bare Ta(110) surface, Si atom (in SiH; bonded to H, and to 4 Ta of the surface) of reacted SiH2I2 (split into SiH (on Ta), H (on Ta) and 2 × I (on Ta)), areal coverage of 0.81 per square nanometer | r²SCAN ΔSCF on r²SCAN+rVV10 geometries (remark: not checked against measurements; other products may be lower) | work-function-corrected Si 2p3/2 BE shift (adsorbate-free surface Φ added) relative to Si coordinated by 2 H and 2 I in gas-phase SiH2I2 -4.91 eV | Si 2p3/2 core-level shift excluding final-state screening (vs. Si coordinated to 2 H and 2 I in SiH2I2 gas, adsorbate-free substrate work function added) -1.79 eV | final-state (screening) part of the Si 2p3/2 shift (relative to Si bonded to 2 H and 2 I in gaseous SiH2I2, after adding the adsorbate-free surface's work function) -3.12 eV
H/Ru(0001) (1 ML, fcc hollow), Si atom (bonded to 2 H and 2 N, and to 3 Ru of the surface) of intact adsorbed SiH2(NEt2)2, areal coverage of 0.63 per square nanometer | r²SCAN ΔSCF on r²SCAN+rVV10 geometries (remark: not checked against measurements; at best metastable, as a reacted form is lower) | core-level Si 2p3/2 binding-energy shift (relative to Si bonded to 2 H and 2 N in gaseous SiH2(NEt2)2, after adding the adsorbate-free surface's work function) -0.49 eV | initial-state part of the Si 2p3/2 shift (relative to Si bonded to 2 H and 2 N in gaseous SiH2(NEt2)2, after adding the adsorbate-free surface's work function) 2.16 eV | final-state (screening) part of the Si 2p3/2 shift (relative to Si bonded to 2 H and 2 N in gaseous SiH2(NEt2)2, after adding the adsorbate-free surface's work function) -2.65 eV
clean Cu2O(111) surface, Si atom (in SiH3; bonded to 3 H, and to 3 Cu of the surface) of reacted Si2H6 (split into SiH3 (on Cu and O) and SiH3 (on Cu)), areal coverage of 0.81 per square nanometer | HSE06 ΔSCF on r²SCAN+rVV10 geometries (remark: not checked against measurements; another termination may be more stable; the surface is metastable, as it has a lower form; includes a rearrangement of the slab; other products may be lower) | chemical shift ΔEb of the silicon 2p3/2 binding energy relative to silicon bonded to 3 hydrogen atoms and to silicon in Si2H6 vapour -1.03 eV
bare Cu(111) surface, Si atom (in H3OSi; bonded to 2 H and O, and to 3 Cu of the surface) of reacted SiH3(OH) (split into H3OSi (on Cu) and H (on Cu)), areal coverage of 1.14 per square nanometer | r²SCAN ΔSCF on r²SCAN+rVV10 geometries (remark: not checked against measurements; other products may be lower) | vacuum-referenced Si 2p3/2 BE shift (adsorbate-free substrate's work function added) from the gas-phase SiH3(OH) value for Si with bonds to 3 H and O -2.67 eV | initial-state part of the Si 2p3/2 shift (relative to Si bonded to 3 H and O in gaseous SiH3(OH), after adding the adsorbate-free surface's work function) 0.94 eV | final-state (screening) part of the Si 2p3/2 shift (relative to Si bonded to 3 H and O in gaseous SiH3(OH), after adding the adsorbate-free surface's work function) -3.61 eV
bixbyite (Ia-3) In2O3 with a hydroxylated (111) face carrying bridging OH at an areal density of 3.4 nm⁻², Si atom (in Cl5Si2; bonded to 3 Cl and Si) of the adsorbed product of the step O-H* + Si2Cl6 → O-Si(SiCl3)Cl2* + HCl (SiCl3 = trichlorosilyl), areal coverage of 0.56 per square nanometer | r²SCAN ΔSCF on r²SCAN+rVV10 geometries (remark: not checked against measurements; the product may have lower forms) | chemical shift ΔEb of the silicon 2p3/2 binding energy relative to silicon bonded to 3 chlorine atoms and to silicon in Si2Cl6 vapour -2.31 eV | initial-state Si 2p3/2 CLS vs. Si with 3 Cl and one Si as nearest neighbors in Si2Cl6 vapor -1.29 eV | Si 2p3/2 final-state shift vs. Si with 3 Cl and one Si as nearest neighbors in Si2Cl6 vapor -1.02 eV
bare Pd(111) surface, Si atom (in Cl3Si; bonded to 3 Cl, and to 3 Pd of the surface) of reacted SiHCl3 (split into Cl3Si (on Pd) and H (on Pd)), areal coverage of 0.95 per square nanometer | RPBE ΔSCF on r²SCAN+rVV10 geometries (remark: not checked against measurements; other products may be lower) | vacuum-referenced Si 2p3/2 BE shift (WF of the adsorbate-free surface added) from Si coordinated to H and 3 Cl in SiHCl3 vapor -3.20 eV
p(2×2)-O/Ir(111) (0.25 ML, fcc hollow), Si atom (in C4H12N2Si; bonded to 2 N, and to O and Ir of the surface) of reacted SiH2(NMe2)2 (split into C4H12N2Si (on Ir and O), H (on O) and H (on Ir)), areal coverage of 0.98 per square nanometer | r²SCAN ΔSCF on r²SCAN+rVV10 geometries (remark: not checked against measurements; other products may be lower) | core-level Si 2p3/2 binding-energy shift (relative to Si bonded to 2 H and 2 N in gaseous SiH2(NMe2)2, after adding the adsorbate-free surface's work function) 0.17 eV | initial-state part of the Si 2p3/2 shift (relative to Si bonded to 2 H and 2 N in gaseous SiH2(NMe2)2, after adding the adsorbate-free surface's work function) 2.71 eV | final-state (screening) part of the Si 2p3/2 shift (relative to Si bonded to 2 H and 2 N in gaseous SiH2(NMe2)2, after adding the adsorbate-free surface's work function) -2.54 eV
chlorine-passivated Si0.5Ge0.5(100)-2×1 surface (one Cl on each dimer atom), Si atom (in C6H16NSi; bonded to 2 H and N, and to Cl of the surface) of reacted SiH3(NiPr2) (split into C6H16ClNSi (with Cl from the slab, with no bond to the surface) and H (on Ge)), areal coverage of 0.82 per square nanometer | r²SCAN ΔSCF on r²SCAN+rVV10 geometries (remark: not checked against measurements; one random arrangement of the alloy; other products may be lower) | Si 2p3/2 photoelectron binding-energy shift ΔEb, taking Si bonded to 3 H and N in gaseous SiH3(NiPr2) as zero -0.03 eV | initial-state Si 2p3/2 core-level binding-energy shift (reference: Si bonded to 3 H and N in gaseous SiH3(NiPr2)) 1.38 eV | Si 2p3/2 core-level shift, final-state (screening) term, referenced to Si bound to 3 H and N in gaseous SiH3(NiPr2) -1.41 eV